DFT results

formula  system  method  remark  result
SiOCH, modeled as methylated amorphous SiO2 with 2.8 Si-CH3 and 1.4 OH per nm²  reaction O-H* + SiH2I2 → O-SiHI2* + H2, simulation cell cross-section 1.45 nm²  HSE06-D3(BJ)//r2SCAN+rVV10  not checked against measurements; one patch of a glass that a learned potential made; the slab may have a lower form  reaction energy (from the separated reactants to the adsorbed products) -1.46 eV; reaction energy (from the separated reactants to the separated products) -1.40 eV; desorption energy of the gaseous product 0.06 eV
adsorbate-free AlN(10-10)  reaction Sc (adatom) + Al (top layer) → Sc (top layer) + Al (adatom) (an adatom's exchange into the top layer), periodic surface cell, 1.23 nm²  HSE06-D3(BJ)//r2SCAN+rVV10  not checked against measurements  reaction energy -0.40 eV; reaction energy (to the product, at the best site found) -0.56 eV
clean Ru(0001)  reaction RuO4 → RuO3* + O* at a full inhibitor layer of hexafluoroacetylacetone (enol) (bound by Hhfac → C5HO2F6* + ½ H2; 2.5 per nm²), simulation cell cross-section 1.57 nm²  r2SCAN+rVV10  not checked against measurements; other bonds change too  reaction energy (from the separated reactants to the adsorbed products) -4.38 eV
clean W(110)  reaction Ru(dmpd)2 → Ru(dmpd)* + dmpd* (Ru(dmpd)2 = bis(2,4-dimethylpentadienyl)ruthenium), simulation cell cross-section 1.13 nm²  RPBE//r2SCAN+rVV10  not checked against measurements  reaction energy (from the separated reactants to the adsorbed products) -2.04 eV
dissociation of adsorbed SiH3 into adsorbed SiH2 and H on Mo/Si-terminated tetragonal MoSi2(110)  -  r2SCAN+rVV10//rev-vdW-DF2  not checked against measurements  reaction energy (each species adsorbed separately) -0.34 eV
the reaction BHI* → BI* + H* on Mo(321)  -  RPBE//rev-vdW-DF2  not checked against measurements  reaction energy (each species adsorbed separately) -0.29 eV
bond-breaking step that turns adsorbed AlH3 into adsorbed AlH2 plus hydrogen adatom on Al/Co-terminated CoAl(110)  -  optB88-vdW//rev-vdW-DF2  this method puts whole depositions too far uphill  reaction energy (each species adsorbed separately) -0.16 eV
amorphous Al2O3 with 7.2 OH per nm²  reaction O-H* + Ru(EtCp)(dmpd) → O-Ru(EtCp)* + Hdmpd (Ru(EtCp)(dmpd) = (2,4-dimethylpentadienyl)(ethylcyclopentadienyl)ruthenium), 1.11 nm² cell  optB88-vdW//r2SCAN+rVV10  not checked against measurements; one patch of a glass that a learned potential made; the slab has a lower form  reaction energy (from the separated reactants to the adsorbed products) -0.62 eV; reaction energy (from the separated reactants to the separated products) 0.54 eV; desorption energy of the gaseous product 1.16 eV
bare TiN(100) surface  reaction MoCl5 → MoCl4* + Cl* at a full inhibitor layer of thiophene (bound by thiophene → C4H3S* + ½ H2; 3.9 per nm²), simulation cell cross-section 1.78 nm²  rev-vdW-DF2//r2SCAN+rVV10  not checked against measurements  reaction energy (from the separated reactants to the adsorbed products) -1.40 eV
cleavage of chlorine from surface-bound SiClI3, with SiI3 and Cl both staying adsorbed, on tetragonal WSi2(112) terminated by silicon  -  rev-vdW-DF2  not checked against measurements; an adsorbate has partly split  reaction energy (each species adsorbed separately) -1.18 eV
reaction AlCpI* → AlI* + (Cp)* on Al-terminated θ-CuAl2(001)  -  r2SCAN+rVV10//rev-vdW-DF2  this method puts whole depositions too far uphill  reaction energy (each species adsorbed separately) 0.05 eV
elementary step SiHI2* → SiHI* + I* on the Si-terminated (210) surface of TiSi (cell with b < c < a)  -  r2SCAN+rVV10//rev-vdW-DF2  not checked against measurements; a bond is so stretched that an adsorbate may be little more than its pieces  reaction energy (each species adsorbed separately) -0.10 eV
H-covered Si(001)-(2×1) with rebonded SB step edges, apart from the reacting sites  reaction Ge2H6(g) → GeH3* + GeH3* (dissociative adsorption) at the two atoms of the upper terrace's last dimer (bare Si and bare Si), periodic surface cell, 4.73 nm²  HSE06-D3(BJ)//r2SCAN+rVV10 with a ωB97M-V cluster correction  not checked against measurements; other bonds change too; the product isn't quite the equation's  reaction energy (from the separated reactants to the product) -1.40 eV
H-covered 4H-SiC(000-1) with bilayer steps  reaction H* + H* → H2(g) (recombinative desorption) at an atom of a step's edge and a top atom bonded to it (Si-H and C-H), 2.62 nm² cell  rev-vdW-DF2//r2SCAN+rVV10  not checked against measurements  reaction energy (to the separated products) 2.76 eV; reaction energy (to the adsorbed products, before desorption) 2.68 eV; desorption energy of the gaseous product 0.08 eV
C2H2* + O* -> CHC* + OH* on Rh (111)  -  r2SCAN+rVV10//rev-vdW-DF2  not checked against measurements; the slab's lower magnetic state isn't used  reaction energy (each species adsorbed separately) 0.46 eV
CHNC(CH3)NC(ads) → CH3CNCH(ads) + CN(ads) on Ir(111)  -  rev-vdW-DF2  not checked against measurements  reaction energy (each species adsorbed separately) 1.20 eV